{"compound": "diffusion of the pair of substitutional C and a vacancy on Si sites along the (103)[010] symmetric tilt grain boundary in C11b WSi2", "method": "DFT-PBEsol", "remark": "not checked against measurements", "segregation energy from the same defect in bulk WSi2 (negative if bound) [eV]": -2.34}